Computed values

With r2SCAN, we obtain for Ca₂RuPt₃Ge₄ (P4̄m2) an average Ca Bader charge of 1.45 e, an average Ru Bader charge of -0.39 e, an average Pt Bader charge of -1.21 e and an average Ge Bader charge of 0.28 e.

With r²SCAN+rVV10 shifted to the HSE06 gap, we obtain for Rb2ICl (R-3m) a RI (long-wavelength limit) of 1.64, an ε_inf of 2.70, a refractive index n (λ = 589 nm) of 1.67, a Δn (long-wavelength limit) of 0.008, a birefringence value (Δn) at λ = 589 nm of 0.009 and an Abbe number (ν_d) of 33.